Computed values

HSE06 predicts that the point defect P<sub>Te</sub> (next to 3 Ti) in MnTiTe<sub>4</sub> in P-3m1 (1 in 16) (remark: doubtful: it includes the strain energy of another functional's geometry) has a substitutional energy of 0.7 eV.